DFT results

Compound, Symmetry, System, Functional, Result
BaLa2In2Se7, Pbam, -, r2SCAN+rVV10, absolute value of the nuclear quadrupole coupling constant of lanthanum 36.1 MHz; highest NQR transition frequency for La 7.25 MHz; indium electric field gradient (V_zz) 6.10 ×10²¹ V/m²; asymmetry parameter η of the In EFG tensor 0.75; absolute value of the nuclear quadrupole coupling constant of indium 114 MHz; highest NQR transition frequency for In 18.1 MHz
C₆H₁₄ClNO₃Zn, "P1̄, #2", -, DFT-HSE06, computed direct band gap 6.55 eV; computed band gap including spin-orbit coupling 6.54 eV
Cu₂Ga₂Se₃S, "C2, #5", -, DFT-r2SCAN, average Bader volume of Cu 14.8 Å³; average Bader volume of Ga 14.2 Å³; average Bader volume of Se 28.3 Å³; average Bader volume of S 24.7 Å³
Cr₃Fe₃GeAs₂, "P6̄2m, #189", -, DFT-r2SCAN, D(E_F) 0.63 per eV per atom
MnSn₂O₂Br₂, "C2/m, #12", -, r2SCAN+U+rVV10, oxygen electric field gradient (V_zz) -1.78 ×10²¹ V/m²; asymmetry parameter η of the O EFG tensor 0.64; absolute value of the nuclear quadrupole coupling constant of oxygen 1.10 MHz; highest NQR transition frequency for O 0.310 MHz; bromine electric field gradient (V_zz) 5.88 ×10²¹ V/m²; asymmetry parameter η of the Br EFG tensor 0.09
CsRb₂Ga₃F₁₂, "R3̄m, #166", -, r2SCAN+SOC, energy separation of the spin-split valence bands 0.00 meV; valence-band spin-splitting constant 0.00 eV Å; conduction band spin-splitting energy 0.00 meV; conduction-band spin-splitting constant α 0.00 eV Å
Pt2CuSn, I4/mmm, -, DFT-r2SCAN, bare Drude plasma energy 7.02 eV; lowest unscreened intraband plasma energy over electric-field directions 5.95 eV; first (lowest) plasmon energy 14.98 eV; plasmonic quality factor −ε_1/ε_2 at 633 nm 0.04; α_s (opaque sample) 38 %; daylight transmission at 10 nm thickness 33 %
Rb3GdSb2O6, P-3m1, 121Sb Mössbauer spectrum, DFT-r2SCAN, Sb Mössbauer shift δ (w.r.t. InSb) 0.61 mm/s; e²qQ for Sb 13.29 mm/s; antimony electric field gradient (V_zz) -30.3 ×10²¹ V/m²; asymmetry parameter η of the Sb EFG tensor 0.00
RuIr₄, "I4/m, #87", -, DFT-r2SCAN, shear modulus of elasticity 246 GPa; elastic modulus (E) 605 GPa; Poisson ratio 0.23; D_calc 20.6 g/cm3; bulk modulus −V(∂P/∂V) 372 GPa; universal anisotropy index A^U 0.19
AcCuSb₂, "P4/nmm, #129", -, r2SCAN+rVV10, average QTAIM charge of Ac 1.68 e; average QTAIM charge of Cu -0.08 e; average QTAIM charge of Sb -0.80 e
Ag₉Zn₂Sn, "P4/mmm, #123", -, DFT-r2SCAN, first-neighbor distance r(Ag–Ag) 2.83 angstrom; nearest-neighbour Ag–Zn distance 2.83 angstrom; nearest-neighbour Ag–Sn distance 2.94 angstrom
CdPt(PO₄)₂, "C2/m, #12", -, DFT-r2SCAN, volume per atom 12 Å³ per atom
SrAg4Ga2, Cmmm, -, DFT-r2SCAN, n(Ag 4d) per atom summed over filled states 9.8; centroid of the occupied Ag 4d PDOS (E_F = 0) -4.96 eV; n(Ga 4s) per atom summed over filled states 1.4; centroid of the occupied Ga 4s PDOS (E_F = 0) -6.59 eV; n(Ga 4p) per atom summed over filled states 2.8; centroid of the occupied Ga 4p PDOS (E_F = 0) -2.46 eV
Ca₂Ni₄InGe₃, "P4̄m2, #115", -, DFT-r2SCAN, plasma frequency 4.47 eV; rms Fermi velocity ⟨v_F²⟩^(1/2) 4.66 ×10⁵ m/s; ρλ 11.9 ×10⁻¹⁶ Ω m²; minimum unscreened plasma frequency 3.62 eV; plasma frequency along the direction where it is highest 4.85 eV; ρλ product along the best axis 9.80 ×10⁻¹⁶ Ω m²
Y₃AgSn₃, "C2/m, #12", -, DFT-r2SCAN, C44 51.9 GPa; C55 29.8 GPa; C66 37.0 GPa; C15 -1.6 GPa; C25 1.8 GPa; C35 0.6 GPa
MnRhSb₆, "C2/m, #12", -, r2SCAN+rVV10, E_form -0.2 eV per atom